Calculated properties

| Compound | Symmetry | Case | Functional | Remark | Result |
|---|---|---|---|---|---|
| Ti2Te | I4/mmm | - | PBEsol+DMFT | - | long-time d-shell moment in the paramagnet (maximum over sites) 0.160 Bohr magnetons; instantaneous d-shell moment (maximum over sites) 1.693 Bohr magnetons; mass enhancement m*/m 1.236 |
| double perovskite Sr2GdRuO6 | - | neutral Gd antisite on the Ru site, periodic cell with 40 atoms | PBEsol+DMFT | not the ground state | long-time d-shell moment in the paramagnet (maximum over sites) 2.186 Bohr magnetons; instantaneous d-shell moment (maximum over sites) 2.549 Bohr magnetons |
| Hf2Zr3TiN6 | C2/m | Sc substituting for Hf, 1 in 6 | PBEsol+DMFT | - | long-time d-shell moment in the paramagnet (maximum over sites) 0.125 Bohr magnetons; instantaneous d-shell moment (maximum over sites) 1.425 Bohr magnetons |
| Ag1 Al2 Cu1 Ti2 | Amm2 | - | PBEsol+DMFT | - | long-time d-shell moment in the paramagnet (maximum over sites) 0.726 Bohr magnetons; instantaneous d-shell moment (maximum over sites) 1.780 Bohr magnetons |
| Fe2 Pt3 Rh4 | C2/m | - | PBEsol+DMFT | not the ground state | long-time d-shell moment in the paramagnet (maximum over sites) 2.563 Bohr magnetons; instantaneous d-shell moment (maximum over sites) 2.821 Bohr magnetons |
| Si1 Ta2 | I4/mcm | substitutional Mo impurity at the Si site, 1 in every 8 substituted | PBEsol+DMFT | - | long-time d-shell moment in the paramagnet (maximum over sites) 0.053 Bohr magnetons; instantaneous d-shell moment (maximum over sites) 1.705 Bohr magnetons |
| Li2TiTeO6 | R3 | Mn substituting for Li (3-fold site), 1 in 8 | PBEsol+DMFT | - | long-time d-shell moment in the paramagnet (maximum over sites) 4.815 Bohr magnetons; instantaneous d-shell moment (maximum over sites) 4.833 Bohr magnetons |
| B1 Co2 La1 P1 | I4mm | - | PBEsol+DMFT | - | long-time d-shell moment in the paramagnet (maximum over sites) 0.129 Bohr magnetons; instantaneous d-shell moment (maximum over sites) 1.403 Bohr magnetons |
| B1 Cr5 Si3 | P6_3/mcm | - | PBEsol+DMFT | - | long-time d-shell moment in the paramagnet (maximum over sites) 0.439 Bohr magnetons; instantaneous d-shell moment (maximum over sites) 1.912 Bohr magnetons |
| Ni3Sb | Pm-3n | neutral Ni vacancy, 32-atom cell | PBEsol+DMFT | - | long-time d-shell moment in the paramagnet (maximum over sites) 0.137 Bohr magnetons; instantaneous d-shell moment (maximum over sites) 0.986 Bohr magnetons |
| stannite-type Cu2CdSnTe4 | - | substitutional Cr impurity at the Cu site, 1 in every 8 substituted | PBEsol+DMFT | - | long-time d-shell moment in the paramagnet (maximum over sites) 4.625 Bohr magnetons; instantaneous d-shell moment (maximum over sites) 4.667 Bohr magnetons |
| Fe1 Nb6 Sn1 | Pm-3 | substitutional Pb impurity at the Sn site, 1 in every 4 substituted | PBEsol+DMFT | - | long-time d-shell moment in the paramagnet (maximum over sites) 0.975 Bohr magnetons; instantaneous d-shell moment (maximum over sites) 2.147 Bohr magnetons |